DFT results

[Cu(C<sub>4</sub>H<sub>4</sub>NO<sub>2</sub>)(H<sub>2</sub>O)<sub>4</sub>]+ in water (square pyramidal, doublet, ligand bound by 1 amide N; ligand, in any protonation state: succinimidate) was studied in B3LYP-D4/C-PCM with 12 explicit outer waters, where its mean bond length from Cu to the ligand's amide N equals 2.042 Å, its mean copper–oxygen distance for inner-sphere water ligands equals 2.082 angstrom, its number of solute–outer water hydrogen bonds with the solute as donor equals 6 and its number of H-bonds accepted from outer-shell waters equals 3.